Y<sub>4</sub>LiSi<sub>3</sub> (I4/mcm) / r2SCAN / average energy of a set of vacancies: 1.90 eV
TaZr<sub>2</sub>Si<sub>2</sub> (P4/mbm) / PBEsol / average energy of a set of vacancies: 3.28 eV